Calculated properties

r2SCAN+rVV10 run on one Re atom on a suspended graphene membrane with a four-atom pore made by removing one C and the three atoms bonded to it (remark: not checked against measurements; the atom falls into the opening, which then holds it; leaving the opening costs more) finished: barrier to pass through the sheet from where it lands = 0.00 eV
rev-vdW-DF2 run on Cl adsorbed on free-standing monolayer 1T-HfS₂ (remark: not checked against measurements) finished: binding energy of the free neutral atom to the sheet (positive if bound) = 0.93 eV
PBE0-D3(BJ)//ωB97X-D3(BJ) run on gaseous C2H5, name: ethyl radical (remark: this method's mean absolute error is over its lab check's limit; more diffuse functions might bind the anion more; the ion is at best metastable) finished: adiabatic electron affinity = -0.39 eV
optB88-vdW//rev-vdW-DF2 run on SiH₃Cl adsorbed on the Mo-precovered (19.4 nm⁻²), Si-terminated (112) surface of tetragonal MoSi₂, slab cell with a surface area of 1.24 nm² (remark: the same calculation in rev-vdW-DF2 missed its lab check on clean surfaces; an adsorbed state may be short-lived; it may split as it lands; it binds differently on the clean surface) finished: change in adsorption energy from the clean surface (positive if weaker) = -0.55 eV
HSE06-D3(BJ)//r2SCAN+rVV10 run on a-SiO₂ with an OH site density of 4.1 sites/nm², reaction O-H* + SiMe2(nBu)(NMe2) → O-SiMe2(nBu)* + HNMe2 (SiMe2(nBu)(NMe2) = butyl(dimethylamino)dimethylsilane), in-plane cell area 1.45 nm² (remark: not checked against measurements; one patch of a glass that a learned potential made; the gaseous product is hardly bound there; the slab has a lower form) finished: reaction energy (from the separated reactants to the adsorbed products) = -1.39 eV
ωB97M-V/C-PCM//B3LYP-D4 run on Ge-Ge bond-breaking step in germanium etching by aqueous F⁻ (cluster model Ge(GeH₃)₃-GeH₃), 3 additional explicit water molecules, 1 M etchant, direct pathway without adduct formation (remark: this method missed its lab check) finished: Gibbs energy of the reactant complex relative to the separated reactants (25 °C) = 50.0 kJ/mol, Gibbs energy of the intermediate relative to the separated reactants (with the bond broken and a new group on the center, 25 °C) = 140.5 kJ/mol, Gibbs energy of the second transition state relative to the separated reactants (Ge-O forms and H transfer, 25 °C) = 164.6 kJ/mol, Gibbs energy of the product complex relative to the separated reactants (25 °C) = 82.4 kJ/mol
transition-state theory on PBEsol run on single Ru adatom at the triangular-microfacet B-type step edge of Ru(0001), Ag-substituted at every third edge site (remark: the same calculation in r2SCAN+rVV10 missed its lab check on barriers; the adatom is metastable, as it's lower once it enters or rearranges the surface; functionals disagree on its spin; the added element's arrangement is assumed) finished: rate per path of hopping on the terrace (25 °C) = 0.016 s⁻¹, rate per path of hopping on the terrace (100 °C) = 12 s⁻¹, rate per path of hopping on the terrace (250 °C) = 23000 s⁻¹, rate per path of hopping on the terrace (400 °C) = 1.5e+06 s⁻¹
hybrid DFT (HSE06) run on interstitial H near Si₃N₄-covered polar faces of Al₀.₂₅Ga₀.₇₅N, 1.2 Å into the Al0.25Ga0.75N from interface 1, the metal face, (0001), of Al0.25Ga0.75N against Si3N4, bonded to 1 N at charge +1, bonded to 2 Al + 1 Ga at charge -1 (remark: one site in one model; a metastable level; the H stays a proton, with its electrons on the stack's own atoms; this method missed its lab check; includes rebonding) finished: vertical level above valence band of Al0.25Ga0.75N (charge 0 to +1) = 2.15 eV, relaxation energy after the vertical transition (charge 0 to +1) = 1.55 eV, mass-weighted displacement ΔQ between the charge states (+1/0) = 11.0 amu^½ Å